r²SCAN gives PtB in P-3m1 a NN B–B separation of 2.04 angstrom and a nearest-neighbour bond length d(Pt–B) of 2.12 angstrom. r²SCAN gives cobalt silicide (CoSi64) in P-43m, cubic a DOS at EF of 0.040 per eV per atom. r2SCAN+rVV10 predicts that CeBr3Cl in C2/m, monoclinic has a band-gap shift per unit pressure of -41.8 meV/GPa, a calculated band-gap deformation potential dE_g/d ln V of 0.55 eV, a calculated dE_g^dir/d ln V of 0.65 eV and a bulk modulus B of 13.3 GPa. r²SCAN gives the Ca-Ag-Zn compound Ca2Ag2Zn in P4/mbm, tetragonal a ΔHf of -0.22 eV/atom.